[r²SCAN+U+SOC] monoclinic Ni3Zn2O8 [C2/m, monoclinic], electrons (remark: The undoped crystal's own electrons and holes change the coefficient by 10 μV/K or more up to 10¹⁹ per cm³ at 900 K, and the second set's often at heavier doping and lower temperature too. Those values hang on the gap, and on giving electrons and holes the same relaxation time. HSE06 gives these bands a gap of 2.32 eV): thermopower S with 1e+18 carriers/cm³ at 900 K = -354 μV K⁻¹, thermopower S with 1e+19 carriers/cm³ at 900 K = -605 μV K⁻¹, thermopower S with 1e+20 carriers/cm³ at 900 K = -436 μV K⁻¹, thermopower S with 1e+21 carriers/cm³ at 900 K = -242 μV K⁻¹
[r²SCAN+SOC] triclinic ZrHf3O8 [P1, triclinic], holes: thermopower S with 1e+18 carriers/cm³ at 900 K = 832 μV K⁻¹, thermopower S with 1e+19 carriers/cm³ at 900 K = 634 μV K⁻¹, thermopower S with 1e+20 carriers/cm³ at 900 K = 437 μV K⁻¹, thermopower S with 1e+21 carriers/cm³ at 900 K = 247 μV K⁻¹
[r²SCAN+SOC] rhombohedral SnGe3Te4 [R3m, rhombohedral], holes (remark: The undoped crystal's own electrons and holes change the coefficient by 10 μV/K or more up to 10¹⁸ per cm³ at 300 K, up to 10¹⁹ at 600 K and up to 10¹⁹ at 900 K, and the second set's often at heavier doping and lower temperature too. Those values hang on the gap, and on giving electrons and holes the same relaxation time. r2SCAN usually makes a gap too narrow. HSE06 gives these bands a gap of 0.17 eV): thermopower S with 1e+18 carriers/cm³ at 900 K = 50 μV K⁻¹, thermopower S with 1e+19 carriers/cm³ at 900 K = 132 μV K⁻¹, thermopower S with 1e+20 carriers/cm³ at 900 K = 212 μV K⁻¹
[HSE06+SOC] orthorhombic Ga13Nb5 [Cmmm, orthorhombic], electrons: thermopower S with 1e+18 carriers/cm³ at 900 K = 27 μV K⁻¹, thermopower S with 1e+19 carriers/cm³ at 900 K = 27 μV K⁻¹, thermopower S with 1e+20 carriers/cm³ at 900 K = 27 μV K⁻¹, thermopower S with 1e+21 carriers/cm³ at 900 K = 28 μV K⁻¹
[r²SCAN+SOC] monoclinic BiS2 [P2_1, monoclinic], holes (remark: The undoped crystal's own electrons and holes change the coefficient by 10 μV/K or more up to 10¹⁸ per cm³ at 600 K and up to 10¹⁹ at 900 K, and the second set's often at heavier doping and lower temperature too. Those values, of which some even have their sign reversed, hang on the gap, and on giving electrons and holes the same relaxation time. r2SCAN usually makes a gap too narrow. HSE06 gives these bands a gap of 0.96 eV): thermopower S with 1e+18 carriers/cm³ at 900 K = -49 μV K⁻¹, thermopower S with 1e+19 carriers/cm³ at 900 K = 436 μV K⁻¹, thermopower S with 1e+20 carriers/cm³ at 900 K = 342 μV K⁻¹, thermopower S with 1e+21 carriers/cm³ at 900 K = 151 μV K⁻¹
[r²SCAN+SOC] monoclinic InSr2SbO6 [P2_1/c, monoclinic], holes: thermopower S with 1e+18 carriers/cm³ at 900 K = 816 μV K⁻¹, thermopower S with 1e+19 carriers/cm³ at 900 K = 618 μV K⁻¹, thermopower S with 1e+20 carriers/cm³ at 900 K = 420 μV K⁻¹, thermopower S with 1e+21 carriers/cm³ at 900 K = 224 μV K⁻¹
[HSE] rhombohedral ErNaS2 [R-3m, rhombohedral], holes: thermopower S with 1e+18 carriers/cm³ at 900 K = 754 μV K⁻¹, thermopower S with 1e+19 carriers/cm³ at 900 K = 556 μV K⁻¹, thermopower S with 1e+20 carriers/cm³ at 900 K = 360 μV K⁻¹, thermopower S with 1e+21 carriers/cm³ at 900 K = 177 μV K⁻¹
[HSE06+SOC] 21R-SiC [R3m], holes: thermopower S with 1e+21 carriers/cm³ at 900 K = 161 μV K⁻¹